DFT results

Calculations on Pb2LaTaO6 (R-3) with mBJ (remark: doubtful) yield an electron effective mass of 0.58 m_e.